Calculated properties

Within DFT (PBEsol), Y2SnTe4 (Cm, no. 8) (at 0.5 GPa) is found to have an average electron effective mass of 0.29 mₑ.
Within MS-B86bl, wurtzite-derived ZnSiN2 (+1.5% shear strain between [001] and [100]) is found to have an average electron effective mass of 0.33 mₑ.
K2HfClBr5 (I4mm) was studied in TASK (remark: doubtful), where its average electron effective mass equals 1.74 mₑ.
Within DFT (PBEsol), kesterite Ag2ZnSiS4 is found to have an average electron effective mass of 0.19 mₑ.
Cd6S2SeTe3 (Cm, no. 8) (+1% biaxial strain in the (001) plane) was studied in mTASK, where its average electron effective mass equals 0.17 mₑ.
Within HSE06 hybrid DFT, α-Na2UO4 (+4.5% shear strain between [010] and [100]) (remark: doubtful) is found to have an average electron effective mass of 7.36 mₑ.
rutile SnO2 (P42/mnm) (-0.75% biaxial strain in the (100) plane) was studied in DFT (PBEsol), where its average electron effective mass equals 0.19 mₑ. Measurements on unstrained SnO2 (P42/mnm) find an electron mass of 0.3 m_e (density-of-states).
Within DFT (PBEsol), Si2CN4 (Aea2, no. 41) (-4.5% biaxial strain in the (010) plane) is found to have an average electron effective mass of 0.77 mₑ.
Within sX-LDA, RbHg2ScTe4 (I222, no. 23) (+0.75% shear strain between [010] and [100]) is found to have an average electron effective mass of 0.45 mₑ.
wolframite InTaO4 (P2/c, no. 13) (-1% biaxial strain in the (010) plane) was studied in DFT (PBEsol), where its average electron effective mass equals 1.02 mₑ.
LuOH (F-43m) was studied in HSE06 hybrid DFT, where its average electron effective mass equals 0.56 mₑ.
Within PBEsol+D3, C28H12F4N4O2S2 (P-1, no. 2) (at 3 GPa) (remark: doubtful: the gap is so narrow that the bands may be inverted) is found to have an average electron effective mass of 1.50 mₑ.